First-principles data

Task: estimate the HSE06 result for Sn₃Pb₃Ge₆Si₈ [#6] (remark: doubtful: it includes the strain energy of another functional's geometry).
Answer: energy relative to the composition-weighted average of Sn₃Ge₃Si₄ and Pb₃Ge₃Si₄ in their Cm forms 4.521 meV atom⁻¹

Q: What does PBE give for the (11-20) surface of NbVN2 [P3m1] (4.6 Å film) (remark: doubtful: it includes the strain energy of another functional's geometry)?
A: The surface energy per unit area is 1.4 J/m^2.

Q: What does PBEsol give for a (100) slab of La₄N₂Se₃ [#58] (14.4 Å thick) (remark: doubtful: it includes the strain energy of another functional's geometry)?
A: The surface energy per unit area is 1.1 J/m^2.

Q: What does WC give for W substituting for Nb (site 1 of 2) in NaLiNb2O6 [R3] (1 in 8) (remark: doubtful: it includes the strain energy of another functional's geometry)?
A: The substitution energy is 2.2 eV.

Q: What does r2SCAN+rVV10 give for cobalt metastannate [#148] (remark: doubtful: it includes the strain energy of another functional's geometry)?
A: The enthalpy of formation is -1.6 eV atom⁻¹.

Task: estimate the PBEsol result for Cd substituting for Cu in Au3Cu [P4/mmm] (1 in 8).
Answer: electronic DOS in a window of about ±0.4 eV centered on the Fermi energy 0.291 states/eV per atom

Q: What does PBE give for N replacing C (NC) in 3C-silicon carbide [#216] (with 3.7% nitrogen)?
A: The lattice parameter a is 4.370 angstrom, the mean dopant–neighbour distance over the 4 closest atoms is 1.923 angstrom and the relative variation of the volume per atom is -0.510 %.

Task: estimate the PBEsol result for BaNiF4 [Cmc21].
Answer: net magnetic moment μ 0.3 μB/atom

Task: estimate the vdW-DF-cx result for a (010) slab of calcium fluoride [#26] (16.7 Å thick).
Answer: VBM depth below vacuum 7.9 eV
Experiment gives CaF2 (Fm-3m) an ionisation energy of 11.96 eV (printed as work function, Fermi energy plus half the gap).

Q: What does SevenNet-l3i5 (machine-learned potential) give for TiGeSi [#15]?
A: The atomic volume is 15 Å3/atom.

Q: What does LDA give for a neutral Ge vacancy (next to 3 Ge and 1 Si) in Sn3SiGe4 [Cm] (under -0.5% of biaxial strain in the (11-20) plane (on the ordered crystal's own axes), 32-atom cell, from the pure elements) (remark: doubtful: it includes the strain energy of another functional's geometry)?
A: The formation enthalpy is 2.4 eV.

Q: What does PBE+rVV10L give for a (10-10) slab of zirconium nitride [#194] (5.5 Å thick) (remark: doubtful: it includes the strain energy of another functional's geometry)?
A: The surface energy per unit area is 1.7 J/m^2.

Q: What does GLLB-SC give for Hf₃S₅Se [#8]?
A: The harmonic mean of the directional hole effective masses is 0.617 mₑ.

Task: estimate the PBEsol result for ordered Si₀.₅Ge₀.₅ [#1] (remark: doubtful: the k-points may have missed a band edge, or a crossing of bands).
Answer: calculated maximum gap around the Fermi energy 0.522 eV and calculated HOMO-LUMO energy gap ΔE_HL 0.522 eV
Experiment gives Si0.5Ge0.5 (alloy, amorphous) an optical gap of 1.43 eV (film, hydrogenated a-Si,Ge:H, about 50 at.% Ge, magnetron sputtered, Tauc plot).

Task: estimate the PBE result for a (110) slab of IrCoNiCu [#25] (4.2 Å thick).
Answer: vacuum work function 5.1 eV

Q: What does PBEsol give for C40 niobium disilicide?
A: The lattice parameter a is 4.771 angstrom, the unit-cell parameter c is 6.572 angstrom, the mass per unit volume is 5.731 g cm⁻³, the average distance from each atom to its closest neighbor is 2.573 angstrom and the shortest nearest-neighbor distance is 2.557 angstrom.
In experiments on it, a = 4.79, c = 6.583 Å (hexagonal, powder, X-ray diffraction) and the density is 5.6 g/cm³ (hexagonal).